First-principles data

[HSE] CdTiO3 (space group I4/mcm): electron effective mass = 0.34 m_e